First-principles data

Ti2CO2 (I-4m2, No. 119), two-dimensional structure, 2 layers; optB88-vdW; IP 7.01 eV